When Cu2CoAg in Pmmm is calculated with GGA-PBEsol (remark: doubtful), the average Fermi velocity is 2.502 10⁵ m/s.
When TiNbRu2 in Fm-3m (under an applied pressure of 15 GPa) is calculated with GGA-PBEsol, the average Fermi velocity is 3.702 10⁵ m/s.
When TiPd2Mg in P4/mmm is calculated with GGA-PBEsol, the average Fermi velocity is 3.196 10⁵ m/s.
When face-centered cubic elemental silver is calculated with r²SCAN, the average Fermi velocity is 14.65 10⁵ m/s, the G_Hill is 30.46 GPa, the Young's modulus E in the Hill approximation is 83.32 GPa, the stiffness matrix element C11 is 126.5 GPa, the stiffness matrix element C12 is 94.11 GPa and the stiffness matrix element C44 is 46.47 GPa. Measurements on it find a shear modulus of 30.3 GPa (fcc), a Young's modulus of 82.7 GPa (fcc), a C11 of 120 GPa (fcc, single crystal, 298 K), a C12 of 93 GPa (cubic, single crystal, 298 K, adiabatic) and a C44 of 46.1 GPa (A1, single crystal, 298 K, adiabatic).
We ran vdW-DF-cx on Ta2SiGe in Pmmm (remark: doubtful) and found that its average Fermi velocity is 7.200 10⁵ m/s.
When half-Heusler ErNiSb is calculated with r²SCAN, the average Fermi velocity is 1.182 10⁵ m/s and the maximum local spin moment is 2.884 μ_B.
We ran DFT-LDA on hexagonal manganese(II) telluride (uniaxial [0001] strain of -1.5%) and found that its average Fermi velocity is 2.971 10⁵ m/s and its maximum local spin moment is 3.734 μ_B. In the lab, unstrained MnTe (NiAs type, P63/mmc) shows an ordered moment of 5 μB (for Mn).
When Se in C2/m (at 3 GPa) is calculated with GGA-PBE, the average Fermi velocity is 5.662 10⁵ m/s.
We ran GGA-PBEsol on AgTlTe2 in I-4m2 and found that its average Fermi velocity is 8.517 10⁵ m/s.
We ran GGA-PBE on NaGaOS in P3m1 (remark: doubtful) and found that its average Fermi velocity is 2.948 10⁵ m/s.
When simple cubic antimony (under an applied pressure of 2 GPa) is calculated with PBE+D3(BJ), the average Fermi velocity is 16.37 10⁵ m/s.
We ran PW91 on MgPbBi2 in P4/mmm (+2.4% biaxial strain in the (001) plane) (remark: doubtful) and found that its average Fermi velocity is 8.655 10⁵ m/s.
We ran GGA-PBEsol on MnFeAuAl in F-43m and found that its average Fermi velocity is 4.740 10⁵ m/s, its G_Hill is 57.49 GPa, its Young's modulus E in the Hill approximation is 155.5 GPa, its stiffness matrix element C11 is 208.1 GPa, its stiffness matrix element C12 is 158.7 GPa and its stiffness matrix element C44 is 100.0 GPa.
When MoVN2 in P4/mmm is calculated with GGA-PBEsol, the average Fermi velocity is 4.403 10⁵ m/s.
We ran GGA-PBE on RuRh in R-3m (-2.25% isotropic strain within the (11-20) plane) and found that its average Fermi velocity is 6.004 10⁵ m/s, its total energy per atom referenced to zero strain is 29.13 meV/atom and its average of the two in-plane principal stresses (tension taken as positive) is -15.21 GPa.
When NaCu2 in P6/mmm is calculated with GGA-PBEsol (remark: doubtful), the average Fermi velocity is 9.741 10⁵ m/s.
We ran r²SCAN on InWO2 in R-3m (remark: doubtful) and found that its average Fermi velocity is 6.826 10⁵ m/s.
We ran GGA-PBEsol on Au in Im-3m (remark: doubtful) and found that its average Fermi velocity is 14.05 10⁵ m/s.
We ran GGA-PBEsol on AgIn in P3m1 (+1.6% strain along the [0001] axis, no transverse cell relaxation) and found that its average Fermi velocity is 9.279 10⁵ m/s, its total energy per atom referenced to zero strain is 1.640 meV/atom and its uniaxial stress σ (positive in tension) is 1.545 GPa.
We ran GGA-PBE on Zn2FeSi in Fm-3m (under an applied pressure of 12 GPa) (remark: doubtful) and found that its average Fermi velocity is 3.104 10⁵ m/s.
We ran rev-vdW-DF2 on Cd2AgAl in F-43m (remark: doubtful) and found that its average Fermi velocity is 12.50 10⁵ m/s.
We ran rSCAN on SnGe in C2/m (+3% isotropic strain within the (010) plane) (remark: doubtful) and found that its average Fermi velocity is 10.02 10⁵ m/s.
When ZrMoN2 in P-3m1 is calculated with GGA-PBEsol, the average Fermi velocity is 3.472 10⁵ m/s.
When hexagonal close-packed aluminum (hcp (A3) input geometry) is calculated with r²SCAN (remark: doubtful), the average Fermi velocity is 15.04 10⁵ m/s.